Computed values

[HSE06] fluorine interstitial close to the amorphous Al2O3/amorphous InGaZn4O7 interface, 5.3 Å deep in the amorphous Al2O3 measured from interface #1, number of Al bonds 2 for charge +1 e and 1 for charge -1 e (remark: one site in one model; shallow levels aren't counted; includes a wider rearrangement of the stack; its depth differs with its charge): preferred charge state for a Fermi level at the valence band top of amorphous InGaZn4O7 = 1 e, q(E_F = E_CBM), a-InGaZn4O7 = -1 e